Computed values

| crystal | system | functional | remark | result |
|---|---|---|---|---|
| gaseous AlH(AsH3) | name: (arsine)hydridoaluminium | PBE0-D3(BJ)//ωB97X-D3(BJ) | not checked against measurements; the neutral has a lower form | first vertical ionization energy 7.33 eV; adiabatic IP 6.93 eV; vertical electron affinity 0.35 eV; adiabatic electron affinity (rearranged anion) 2.25 eV |
| the transition state of the gas-phase silylation TaBr5 + SiH4 → Ta(SiH3)Br4 + HBr | singlet path | ωB97X-D3(BJ) | - | imaginary frequency magnitude 417 cm^-1; q_Hirshfeld (first reactant fragment) 0.04 e |
| gas-phase reaction GeH3(SMe) → GeH2 + MeSH | - | r2SCAN-D4//PBE0-D3(BJ) | not checked against measurements; the saddle lies below the separated products | ΔH^‡(298 K), single step 176.6 kJ mol⁻¹ |
| CH3C(CH2)(CH3)N(a) → CH3C(CH2)CH3(a) + N(a) on the Mo(321) facet | - | harmonic transition-state theory on RPBE//rev-vdW-DF2 | - | log10 of the forward rate coefficient in s⁻¹ at 200 °C 4.7; log10 of the forward rate coefficient in s⁻¹ at 300 °C 6.3; log10 of the forward rate coefficient in s⁻¹ at 400 °C 7.4; 300 °C reverse rate constant per site at unit coverages, log10(k/s⁻¹) -0.6 |